First-principles data

[HSE06+D3] MgGe2Si2Se2 in R-3m, No. 166: calculated energy gap = 1.43 eV
[r2SCAN+rVV10] Ga2SbAs (100) surface in Pmn21, No. 31: E_surf = 0.72 J m⁻²